Simulation summary

CH2-bridged OSG (SiCOH) with CH2 at 25% of the bridging sites (modeled as Si32C16O48H32), reaction Si-O + H2 → Si-H + H-O of one molecule with one Si-O bond, final state, one representative site with initial d(Si–O) = 1.63 Å and ∠Si–O–Si = 128°, attacked Si neighbors 4 O, leaving O neighbors 2 Si
functional: r2SCAN+rVV10
remark: the glass is a bond-switching model
distance between the attacked Si and the leaving O: 2.53 Å
separation between the Si under attack and the incoming molecule's attacking H: 1.47 Å
H(attacking)–H(transferred) distance: 1.82 Å
distance between the leaving-group oxygen and the transferring hydrogen: 0.96 Å

amorphous SiO2 with one OH group to six Si (modelled as Si36O75H6), reaction Si-O + HF → Si-F + H-O of one molecule with one Si-O bond, at one 1.61 Å bond picked for a low transition state, with the attacked Si bonded to 4 O, and the leaving O to 2 Si at an angle of 130° to the bond, in the product
functional: r2SCAN+rVV10
remark: the glass is a bond-switching model; the attacked bond doesn't fully break
distance between the attacked Si and the leaving O: 1.84 Å
Si(attacked)–F(molecule) distance: 1.71 Å
distance between the F of the molecule and the transferred H: 1.93 Å
distance between the leaving-group oxygen and the transferring hydrogen: 0.98 Å

SiO2 (amorphous), reaction Si-O + HCl → Si-Cl + H-O of one molecule with one Si-O bond, final state, one representative site with initial d(Si–O) = 1.62 Å and ∠Si–O–Si = 142°, attacked Si neighbors 4 O, leaving O neighbors 2 Si
functional: r2SCAN+rVV10
remark: a learned potential made the glass
distance between the attacked Si and the leaving O: 3.24 Å
Si(attacked)–Cl(molecule) distance: 2.02 Å
distance between the Cl of the molecule and the transferred H: 3.01 Å
distance between the leaving-group oxygen and the transferring hydrogen: 0.97 Å

porous organosilicate glass (SiCOH) with a CH3:Si ratio of 2:3 (Si27C18O45H54 model), reaction Si-O + NH3 → Si-NH2 + H-O of one molecule with one Si-O bond, post-reaction configuration for one bond chosen for a low-lying saddle point, originally 1.64 Å long, with target Si attached to 3 O and 1 C and departing O to 2 Si at 128° relative to the bond
functional: r2SCAN+rVV10
remark: the glass is a bond-switching model
distance between the attacked Si and the leaving O: 3.32 Å
Si(attacked)–N(molecule) distance: 1.74 Å
distance between the N of the molecule and the transferred H: 1.77 Å
distance between the leaving-group oxygen and the transferring hydrogen: 0.99 Å

borophosphosilicate glass with three B and two P to 14 Si (modelled as Si28B6P4O75), reaction Si-O + HF → Si-F + H-O of one molecule with one Si-O bond, at one 1.61 Å bond picked as typical, with the attacked Si bonded to 4 O, and the leaving O to 2 Si at an angle of 137° to the bond, in the product
functional: r2SCAN+rVV10
remark: the glass is a bond-switching model
distance between the attacked Si and the leaving O: 3.33 Å
Si(attacked)–F(molecule) distance: 1.58 Å
distance between the F of the molecule and the transferred H: 3.50 Å
distance between the leaving-group oxygen and the transferring hydrogen: 0.97 Å

amorphous carbon-doped silicon oxide (SiCOH) with a methyl/Si molar ratio of one third (represented by Si30C10O55H30), reaction Si-O + H2 → Si-H + H-O of one molecule with one Si-O bond, final state, one representative site with initial d(Si–O) = 1.61 Å and ∠Si–O–Si = 132°, attacked Si neighbors 4 O, leaving O neighbors 2 Si
functional: r2SCAN+rVV10
remark: the glass is a bond-switching model
distance between the attacked Si and the leaving O: 3.43 Å
separation between the Si under attack and the incoming molecule's attacking H: 1.44 Å
H(attacking)–H(transferred) distance: 1.99 Å
distance between the leaving-group oxygen and the transferring hydrogen: 0.97 Å

Si2N2O (amorphous), reaction Si-O + HCl → Si-Cl + H-O of one molecule with one Si-O bond, at one 1.63 Å bond picked for a low transition state and for a low product, with the attacked Si bonded to 3 O and 1 N, and the leaving O to 2 Si at an angle of 120° to the bond, in the product
functional: r2SCAN+rVV10
remark: a learned potential made the glass; the attacked bond doesn't fully break
distance between the attacked Si and the leaving O: 1.88 Å
Si(attacked)–Cl(molecule) distance: 2.12 Å
distance between the Cl of the molecule and the transferred H: 2.63 Å
distance between the leaving-group oxygen and the transferring hydrogen: 1.00 Å

amorphous fluorinated silicon oxide (SiOF) with 7 at.% fluorine (simulation cell Si36F8O68), reaction Si-O + HCl → Si-Cl + H-O of one molecule with one Si-O bond, activated complex for one scissile bond (1.62 Å, chosen for a low TS), attacked Si center bound to 4 O, leaving-group O to 2 Si at 131° to the scissile bond
functional: r2SCAN+rVV10
remark: the glass is a bond-switching model; leaves out any barrier to the bond's final parting; a higher saddle may lie on the way
distance between the attacked Si and the leaving O: 1.78 Å
Si(attacked)–Cl(molecule) distance: 2.46 Å
distance between the Cl of the molecule and the transferred H: 1.89 Å
distance between the leaving-group oxygen and the transferring hydrogen: 1.03 Å

organosilicate glass (SiCOH) with CH3/Si = 1 (Si22C22O33H66 model), reaction Si-O + NH3 → Si-NH2 + H-O of one molecule with one Si-O bond, at one 1.65 Å bond picked for a low transition state and for a low product, with the attacked Si bonded to 3 O and 1 C, and the leaving O to 2 Si at an angle of 128° to the bond, with the molecule beside it, before it reacts
functional: r2SCAN+rVV10
remark: the glass is a bond-switching model
distance between the attacked Si and the leaving O: 1.65 Å
Si(attacked)–N(molecule) distance: 3.83 Å
distance between the N of the molecule and the transferred H: 1.02 Å
distance between the leaving-group oxygen and the transferring hydrogen: 4.02 Å